Computed values

Task: estimate the DFT-r2SCAN result for KHfON [Pca21, #29].
Answer: electron mass (along c) 0.44 m_e, electron mass (along a) 0.83 m_e and electron mass (along b) 1.5 m_e